* Sc₁₂Co₆Ge (Im3̄): r2SCAN m(Sc) -0.13 Bohr magnetons, m(Co) 0.71 Bohr magnetons
* Hf₃NiPdAuAl₃ (P6̄): r2SCAN G-modulus 61.2 GPa, elastic modulus 162 GPa, lateral contraction ratio ν 0.33, mass density 10.6 g/cm3, bulk modulus under hydrostatic loading 154 GPa, universal elastic anisotropy index 3.5
* Ca2Ir2Sn3 (C2/m): r2SCAN Re εr at 633 nm wavelength 3.9, ε″(633 nm) 15
* Sc₂CSe (P6₃/mmc): r2SCAN Vzz at the Sc nucleus 0.40 ×10²¹ V/m², EFG asymmetry (Sc) 0.00, magnitude of the Sc quadrupole coupling constant 2.10 MHz, Sc NQR frequency ν_NQR (highest line) 0.450 MHz, Vzz at the C nucleus 0.27 ×10²¹ V/m², EFG asymmetry (C) 0.00